Simulation summary

Task: estimate the r2SCAN meta-GGA result for Pd5IrTe4 (C2).
Answer: mass per unit volume 9.64 g/cm3, cohesion energy 3.99 eV atom⁻¹ and density of states at the Fermi level 0.37 per eV per atom

Q: What does r2SCAN meta-GGA give for a (101)-oriented surface of tetragonal Zr5Ge3O16 (I-4) (remark: perhaps lowered by a distortion)?
A: The surface energy γ is 1.47 J/m^2.